DFT results

V_O with added S near the a-Al2O3/a-InGaZnO4 interface, z = 0.6 Å into amorphous Al2O3, with z = 0 at interface 1
functional: TASK
remark: one site in one model; shallow levels aren't counted; includes a wider rearrangement of the stack; its depth differs with its charge
preferred charge state for a Fermi level at the valence band top of amorphous InGaZnO4: 4 e
equilibrium charge state at E_F = E_C in a-InGaZnO4: 0.00 e

a Ga vacancy near the interface of amorphous SiO2 on amorphous InGaZnO4 (model 2), 2.4 Å into the amorphous InGaZnO4 from interface 1
functional: hybrid DFT (HSE06)
remark: one site in one model; shallow levels aren't counted; the defect moves or rebonds away from this site; includes a wider rearrangement of the stack
preferred charge state for a Fermi level at the valence band top of amorphous InGaZnO4: 1 e
equilibrium charge state at E_F = E_C in a-InGaZnO4: -3 e